Within r²SCAN, an O atom (bonded to 3 In and 1 Ga; 3.33 Å from the defect) at an O vacancy (charge 0; the missing O was bonded to 1 In, 2 Ga and 1 Zn; nearest metals In at 1.6 Å, Zn at 2.0 Å, Ga at 2.3 Å, Ga at 2.5 Å and Ga at 2.8 Å) in amorphous InGaZnO4 (remark: such values missed their lab check; a learned potential made the glass) is found to have an oxygen-17 quadrupolar coupling C_Q of 1.72 MHz and an electric field gradient asymmetry parameter of 0.28.